Computed values

At the r²SCAN+rVV10 level, tetragonal ScHfRu₂ [P4/mmm, tetragonal] (remark: doubtful: it includes the strain energy of another functional's geometry) shows a formation energy from the elements of -0.77 eV atom⁻¹.
According to PBEsol, CaZn5O6 [R3] has a c13 of 96.60 GPa, a c33 of 149.4 GPa, a c44 of 35.71 GPa, an isotropic Poisson ratio (VRH) of 0.375, an isotropic aggregate VP of 5.757 km s⁻¹ and an isotropic aggregate VS of 2.578 km s⁻¹.
According to PBEsol, L12 Pt₃Sn [Pm-3m, cubic] (P = 4 GPa) has a calculated band gap of 0.00 eV.
According to PBEsol, orthorhombic KScTi₂O₆ [Amm2, orthorhombic] has a hole effective mass (harmonic mean over directions) of 1.619 m0.
At the PET-OMat-S (machine-learned potential) level, hexagonal WMoN₂ [P6₃/mmc, hexagonal] shows a formation energy from the elements of -0.35 eV atom⁻¹.
At the PET-OMAD-S (machine-learned potential) level, rhombohedral InGaSb₂ [R-3m, rhombohedral] shows a K0 of 55 GPa.
At the PET-OMat-S (machine-learned potential) level, orthorhombic WAg [Cmmm, orthorhombic] (remark: without LO-TO splitting) shows a highest-frequency Γ mode without LO–TO splitting of 169 1/cm.
According to PBE, V₂GaN MAX phase (+2% axial strain in the [0001] direction) has a cell volume per atom of 11.9 A^3/atom.
According to r2SCAN, monoclinic HgZn₇SeTe₇ [Pm, monoclinic] (+2% [001] uniaxial strain, lateral dimensions fixed) has a hole effective mass (harmonic mean over directions) of 0.261 m0, an energy difference ΔE with respect to the unstrained lattice of 3.390 meV atom⁻¹ and a uniaxial stress (tension positive) of 1.927 GPa.
According to PBE, zinc-blende GaAs [F-43m] (-1.2% biaxial strain in the (110) plane) has an energy difference ΔE with respect to the unstrained lattice of 3.181 meV atom⁻¹ and a mean in-plane normal stress in the tension-positive convention of -1.692 GPa.
At the PBEsol level, triclinic Sn₂Ge₂SeS₂Te [P1, triclinic] shows a cell volume per atom of 24.2 A^3/atom.
According to r2SCAN, orthorhombic HfSi [Cmmm, orthorhombic] has a DOS within ~0.2 eV of EF of 0.423 states/eV per atom and an average Fermi velocity of 5.486 10⁵ m/s.